DFT results

Calculations on MgVF<sub>6</sub> (Cm, monoclinic) with MACE-MPA-0 (machine-learned potential) yield a volume of 14.9 Å³/atom.
Calculations on BaPtPb (P2<sub>1</sub>3, cubic) with PBEsol yield a volume of 31.2 Å³/atom.
With HSE06, we obtain for SrHfTeO6 (P312) a volume of 14.7 Å³/atom.
Calculations on TiNiPt<sub>2</sub>AlGa (Pmm2, orthorhombic) (Pmm2 chemical order, 0% hetero-pairs) with r2SCAN yield a volume of 14.2 Å³/atom.